Crystal & Space group & Theory & Unit-cell parameter a [Å] & Lattice constant b [Å] & c [Å] \\
\hline
Nb$_2$Mo$_3$Si$_{10}$ & Fmmm & r²SCAN & 4.578 & 7.961 & 22.82 \\